First-principles data

Task: estimate the r2SCAN+rVV10 result for a free-standing α-Al2O3(10-10) slab (corundum, R-3c) with 12 cation layers (orientation given for a 4.8 × 4.8 × 13.0 Å bulk cell, top and bottom each with 2 × (O exchanged for 2 F) per 62 Å²) (remark: not checked against measurements).
Answer: tensile (+) or compressive (−) surface stress along the cell's 4.75 Å axis -0.02 N/m, surface stress perpendicular to the 4.75 Å cell edge (tensile positive) 1.02 N/m and absolute off-diagonal component of the surface stress tensor, with one axis along the 4.75 Å cell edge 0.52 N/m